Calculated properties

DFT-LDA run on InAl4Sb5 (I-4) (remark: doubtful) finished: electron effective mass = 0.16 electron masses
r2SCAN+SOC run on Ag₂ZnBr₄ (I4̄) finished: electron effective mass = 0.29 electron masses
HLE16 run on CaB2GeO6 (R-3) (remark: doubtful) finished: electron effective mass = 1.69 electron masses
DFT (PBEsol) run on CdB₂SiO₆ (R3̄) finished: electron effective mass = 0.57 electron masses
r2SCAN meta-GGA run on LiScTe₂ (P3̄m1) finished: electron effective mass = 0.59 electron masses
DFT (PBEsol) run on MgCd2ZnTe4 (R3m) finished: electron effective mass = 0.09 electron masses
DFT (PBEsol) run on BaCuO4 (P-1) (remark: doubtful) finished: electron effective mass = 2.21 electron masses
DFT (PBEsol) run on Ga₅AlP₂As₄ (R3) finished: electron effective mass = 0.10 electron masses
r2SCAN+SOC run on Li₃AlP₂ (Ibam) finished: electron effective mass = 0.69 electron masses
SOGGA11 run on Li2NaAuO (P4/mmm) finished: electron effective mass = 0.17 electron masses
optB88-vdW run on CdSbBr (P2₁/m) finished: electron effective mass = 0.17 electron masses
r2SCAN meta-GGA run on CuInSiO₄ (Imma) finished: electron effective mass = 0.62 electron masses
AM05 run on Al₇As₄Sb₃ (R3m) finished: electron effective mass = 0.11 electron masses
DFT (PBEsol) run on MgCdHgSe₃ (Cm) finished: electron effective mass = 0.07 electron masses
DFT (PBEsol) run on LiZnPO₄ (lithium zinc phosphate) (I4̄) finished: electron effective mass = 0.53 electron masses
DFT (PBEsol) run on YInO2S (P4mm) finished: electron effective mass = 0.24 electron masses
DFT (PBEsol) run on Tl₂PdHgCl₆ (C2/m) finished: electron effective mass = 1.48 electron masses
DFT-LDA run on NaAlS2 (P-4m2) finished: electron effective mass = 0.27 electron masses
SOGGA run on ordered BaMg₀.₅Cd₀.₅ZnSe₃ (C2/m) finished: electron effective mass = 0.36 electron masses
r2SCAN+SOC run on FrLuSe₂ (P6₃/mmc) finished: electron effective mass = 0.44 electron masses
vdW-DF2 run on KInC2O6 (R-3) (remark: doubtful) finished: electron effective mass = 0.90 electron masses
r2SCAN meta-GGA run on Sb₂O₂Se (I4/mmm) (remark: doubtful: the gap is so narrow that the bands may be inverted) finished: electron effective mass = 0.20 electron masses
r2SCAN meta-GGA run on ScAl4Sb5 (I-4) (remark: doubtful) finished: electron effective mass = 0.66 electron masses
DFT (PBEsol) run on Mo3S3SeTe2 (Cm) finished: electron effective mass = 0.74 electron masses